Formula	Symmetry	Method	Result
CaHPO3·H2O	P21/c	r²SCAN+rVV10	elastic constant C44 14.3 GPa; elastic constant C55 29.2 GPa; elastic constant C66 4.5 GPa; elastic constant C15 0.2 GPa; elastic constant C25 -8.0 GPa; elastic constant C35 0.2 GPa
orthorhombic IrRh4Cr	Cmmm	r2SCAN meta-GGA	elastic constant C44 199 GPa; elastic constant C55 212 GPa; elastic constant C66 198 GPa
triclinic Er2(C2O4)(HPO3)2·4H2O	P-1	r2SCAN meta-GGA	elastic constant C45 -4.9 GPa; elastic constant C46 0.1 GPa; elastic constant C56 1.4 GPa
monoclinic ScPSe4	C2/m	r²SCAN+rVV10	elastic constant C11 77.1 GPa; elastic constant C12 23.6 GPa; elastic constant C13 14.3 GPa; elastic constant C22 46.6 GPa; elastic constant C23 11.9 GPa; elastic constant C33 24.8 GPa